Simulation summary

| Crystal | Space group | System | Method | Remark | Result |
|---|---|---|---|---|---|
| Au adatom on free-standing 1L 1H-MoSe2 with a MoSe6 nanopore (one Mo and all six Se bonded to it absent) | - | where it lands | r2SCAN+rVV10 | the spin state depends on the k-mesh | Hirshfeld moment on Au 0.03 Bohr magnetons; total spin moment M_tot 1 Bohr magnetons |
| AlF/Mo(110) | - | 1.12 nm² cell | r2SCAN+rVV10//rev-vdW-DF2 | not checked against measurements; lies above a mixture of thinner and denser layers in rev-vdW-DF2 | E_ads per adsorbate at 3.6 nm⁻² (average, negative = bound) -3.49 eV; E_ads per adsorbate at 5.3 nm⁻² (average, negative = bound) -3.47 eV; E_ads per adsorbate at 8.9 nm⁻² (average, negative = bound) -3.54 eV; E_ads per adsorbate at 11.6 nm⁻² (average, negative = bound) -3.49 eV; E_ads per adsorbate at 12.5 nm⁻² (average, negative = bound) -3.46 eV |
| wurtzite indium mononitride | P63mc | As incorporated on the N sublattice (As_{N}) | HSE06 | - | closest arsenic–indium distance, charge state +1 2.51 Å; displacement of As from the lattice site in charge state +1 0.12 Å; closest arsenic–indium distance, charge state 0 2.47 Å; displacement of As from the lattice site in charge state 0 0.09 Å |
| MoSi2-type Ti2Zn | I4/mmm | r2SCAN structure | r2SCAN + Boltzmann transport with a constant mean free path | this method missed its lab check | apparent Hall density at T = 295 K based on the magnitude of the average RH 7.10 ×10²² cm⁻³; ratio of Hall mobility to mean free path (in nm) at 295 K 0.797 cm²/(V s) |
| Ta at the (10-12)[1-210] symmetric tilt grain boundary in hcp Ru | - | substituting for Ru 1.3 Å from the boundary plane, one solute atom per 0.69 nm² | r²SCAN | this method missed its lab check | E_seg vs. substitutional solute in bulk Ru (E_seg < 0: segregation favored) -0.23 eV |
| 4H-SiC(0001) surface whose top silicon atoms each carry one chemisorbed OH | - | C atom (in C8H26N4Zr; bonded to 3 H and N; one of 8 alike) of reacted Zr(NMe2)4 (turned into C8H26N4Zr (with H2 from the slab, on O)), coverage 1.02 per nm² | r2SCAN on r2SCAN+rVV10 geometries | an idealized termination; other products may be lower | ground-state partial charge on C from Bader analysis 0.34 e; Bader charge of C with the core hole (hole charge included) -0.80 e; ΔN_Bader of the adsorbate (core-hole state minus ground state, overestimates charge transfer) 0.10; range of initial-state C 1s core-level shifts among like atoms (max − min) 0.34 eV |
| elementary step SiH2OCH(CH2N(CH3)2)(CH3)* → SiH2* + dmap* over Ni-terminated δ-Ni2Si(100) in the b < a < c setting | - | dmap: 1-dimethylamino-2-propoxide | rev-vdW-DF2 | not checked against measurements | reaction energy relative to isolated adsorbed species, without coadsorbate interactions 0.43 eV |
| Au at the Σ5 (310)[001] symmetric tilt grain boundary in fcc Cu | - | substituting for Cu 2.7 Å from the boundary plane, one solute atom per 0.81 nm² | r²SCAN | this method missed its lab check | E_seg vs. substitutional solute in bulk Cu (E_seg < 0: segregation favored) -0.06 eV |
| α-phase Al2O3(0001) surface after hydroxylation, with an areal density of bridging OH of 15.3 nm⁻² | - | reaction O-H* + ZnEt2 → O-ZnEt* + C2H6 (first ligand exchange), 1.37 nm² cell | transition-state theory on HSE06-D3(BJ)//r2SCAN+rVV10 | r2SCAN+rVV10 missed its lab check on barriers | lg(k/s⁻¹), adsorbed state → TS, at 100 °C 3.9; lg(k/s⁻¹), adsorbed state → TS, at 200 °C 5.8; lg(k/s⁻¹), adsorbed state → TS, at 300 °C 7.0; lg(k/s⁻¹), adsorbed state → TS, at 400 °C 7.8 |
| CaRh2P2 | I4/mmm | r2SCAN structure | HSE06 + Boltzmann transport with a constant mean free path | not checked against measurements | orbital MR (B ⊥ I, Bλ = 100 T nm, three-axis average) 1.6 %; orbital MR (B ⊥ I, Bλ = 1000 T nm, three-axis average) 61 %; longitudinal orbital MR (three-axis average, field × mean free path = 100 T nm) 0.44 %; longitudinal orbital MR (three-axis average, field × mean free path = 1000 T nm) 9.5 % |
| melt-quenched amorphous InGaZnO4 (quench rate 270 K/ps) | - | O atom (neighbours Ga at 1.80 Å (which has 4 O), Zn at 1.93 Å (5 O), In at 2.10 Å (6 O)), defect-free, quenched sample 2 | LAK ΔSCF on r2SCAN geometries | not checked against measurements; a learned potential made the glass | O 1s BE shift vs. mean O BE of the defect-free film -0.48 eV |
| HF adsorbed on Si-terminated C49-TiSi2(021) (axes a < c < b) | - | - | RPBE//rev-vdW-DF2 | the same calculation in rev-vdW-DF2 missed its lab check | Ead (negative = bound) -0.08 eV |
| pristine TiN(100) | - | reaction Mo(C6H6)2 → C12H11Mo* + H* (by C-H scission, on the surface's metal atoms) at a full inhibitor layer of aniline (bound by aniline → C6H6N* + ½ H2; 4.5 per nm²), 1.78 nm² cell | rev-vdW-DF2//r2SCAN+rVV10 | not checked against measurements; a spectator ligand has slipped on or left its metal | activation barrier relative to the adsorbed state 4.39 eV |
| gas-phase dissociation Co(OMe) → Co + OCH3 | - | - | CCSD(T)//ωB97X-D3(BJ) | not checked against measurements; a ground state's spin is unsure | bond cleavage energy at 0 K 3.22 eV |
| a Si dangling bond (backed by two Si and one O) near the interface of HfO2/SiO2 on Si(001) | - | 0.5 Å into the Si from interface 4, the lower (001) face of Si against SiO2 | HISS | one site in one model; shallow levels aren't counted | ground-state charge state in the p-type limit (EF at the Si VBM) 1 e; equilibrium charge state at EF = EC in Si 0.00 e |
| CoSi2 | Fm-3m | Au migration by the vacancy mechanism, on Si's site, paired with a vacancy of Si, rich limits set by the pure elements or spontaneous vacancies, ignoring other compounds | optB86b-vdW on r2SCAN geometries | the same calculation in r2SCAN missed its lab check; diffusion in real samples may be far faster | Ea for diffusion, equilibrium cv, Co-rich 1.98 eV; Ea for diffusion, equilibrium cv, Si-rich 2.65 eV |
| dissociative ionization of gaseous ZrF3Cl into ZrF3 + Cl⁺ + 2 e⁻ by electron impact | - | - | ωB97M-V//ωB97X-D3(BJ) | not checked against measurements | thermodynamic threshold energy at 0 K 18.07 eV |
| clean β-Si3N4(10-10) slab | - | surface Si atom (bonded to 4 N; 0.6 Å below the surface's top heavy atom; one of 3 alike) | r2SCAN+rVV10 | - | d_min(Si–N) 1.67 Å; largest bond length d(Si–N) 2.11 Å |
| SiI3CH3 adsorbed on Si-terminated tetragonal MoSi2(112) | - | - | r2SCAN+rVV10//rev-vdW-DF2 | the same calculation in rev-vdW-DF2 missed its lab check on binding energies | harmonic ΔG_ads at 200 °C, 10 Pa 0.56 eV; harmonic ΔG_ads at 300 °C, 10 Pa 0.83 eV; harmonic ΔG_ads at 400 °C, 10 Pa 1.09 eV |
| CH4 adsorbed on α-quartz SiO2(0001) with 9.7 × 10¹⁴ geminal silanols per cm² | - | coverage 0.70 per nm², intact | RPA@PBEsol//r2SCAN+rVV10 | the same calculation in CCSD(T)-corrected RPA+rSE missed its lab check | energy of adsorption, negative when adsorption is favorable -0.08 eV |
| Li2AuGa | F-43m | - | HSE06 | not checked against measurements | ρ₀λ product (constant mean free path approximation) 8.90 ×10⁻¹⁶ Ω m² |
| polar orthorhombic (Pca21) Hf0.5Zr0.5O2 with Sc on 6.25% of the cation sites, compensating vacancies on 1.56% of the O sites and uncompensated vacancies on 1.56% of the O sites | - | stress-free, one quasi-random Hf15Zr15Sc2O62 cell | PBEsol | not checked against measurements | polycrystalline bulk modulus in the Hill approximation 206 GPa; isotropic aggregate shear modulus, (GV + GR)/2 100 GPa |
| P21/c HfO2 with 6.25% of the cations replaced by Be, charge-balanced by O vacancies at 3.12% site concentration | - | stress-free, one quasi-random Hf30Be2O62 cell | HSE06 on r2SCAN+rVV10 geometries | not checked against measurements | energy relative to the polar orthorhombic Pca2_1 phase -76.9 meV per formula unit |
| free-standing HfO2 slab (parent phase: polar orthorhombic Pca21, orientation: (011), cation layers: 8) | - | polar axis c, with 1 × (O replaced by 2 F) on each face per 37 Å² cell | r2SCAN+rVV10 | not checked against measurements; it may have no barrier to the lower form; only metastable | effective CN in cation plane 1, counted from the surface toward which the polarization points 5.7; effective CN in cation plane 2, counted from the surface toward which the polarization points 6.9; effective CN in cation plane 3, counted from the surface toward which the polarization points 6.3; effective CN in cation plane 4, counted from the surface toward which the polarization points 6.5; effective CN in cation plane 5, counted from the surface toward which the polarization points 6.3; effective CN in cation plane 6, counted from the surface toward which the polarization points 6.4 |